wurtzite aluminum nitride, As substitutional on N, energetically preferred configuration in each charge state by DD-r²SCAN (remark: the spin is unsure; not checked against measurements) → lowest principal value of the elastic dipole (positive if it expands the crystal) (charge +2, Fermi level at the valence band top) 13.9 eV, middle principal value of the elastic dipole (positive if it expands the crystal) (charge +2, Fermi level at the valence band top) 21.6 eV, highest principal value of the elastic dipole (positive if it expands the crystal) (charge +2, Fermi level at the valence band top) 28.3 eV
amorphous Ga-Zn oxide (Ga:Zn = 1:1), O atom (bonded to 1 Ga and 2 Zn; 3.70 Å from the defect) at interstitial H (charge -1; as H on metal; nearest metals Zn at 1.7 Å, Zn at 1.8 Å, Ga at 2.5 Å, Zn at 3.1 Å and Ga at 3.3 Å) by LAK on r²SCAN geometries (remark: such values missed their lab check; a learned potential made the glass; usually not the lowest form at this charge) → quadrupole coupling C_Q of ¹⁷O 3.51 MHz